Q: What does r2SCAN give for the screw-oriented perfect dislocation in indium monoarsenide (InAs) in F-43m (Burgers vector b = 1/2⟨110⟩, ξ = ⟨110⟩, lowest-energy core configuration among those tried, dipole supercell, d_core–core = 21 Å) (remark: not checked against measurements)?
A: The shortest In-As bond length at the dislocation core is 2.60 Å, the longest In–As bond length in the core is 2.77 Å, the d(As-As) at the dislocation core is 2.49 Å and the d(In-In) at the dislocation core is 2.82 Å.